Crystal, Space group, Theory, E_form [eV atom⁻¹]
BeGeN2, "Pmc21, No. 26", r2SCAN meta-GGA, -0.77